We ran r2SCAN on Hf3Ru4Ga intermetallic in Pmmm and found that its bulk elastic modulus is 212 GPa.

When MgIr4ZnGa2 intermetallic in P4/mmm is calculated with r2SCAN, the bulk elastic modulus is 225 GPa.

We ran r2SCAN on the zirconium copper germanide Zr3Cu4Ge2 in P-62m and found that its bulk elastic modulus is 145 GPa.

We ran r2SCAN on La2Pd6GeB in R-3m and found that its bulk elastic modulus is 123 GPa.

We ran r2SCAN on the strontium rhodium boride Sr2Rh5B2 in R-3m and found that its bulk elastic modulus is 136 GPa.

We ran r2SCAN on Y5GaAl2 in I4/mcm and found that its bulk elastic modulus is 56 GPa.

We ran r2SCAN on Mg3Ga4Al in Pmma and found that its bulk elastic modulus is 56 GPa.

We ran r2SCAN on CaRh3Cu2 intermetallic in P6/mmm and found that its bulk elastic modulus is 145 GPa.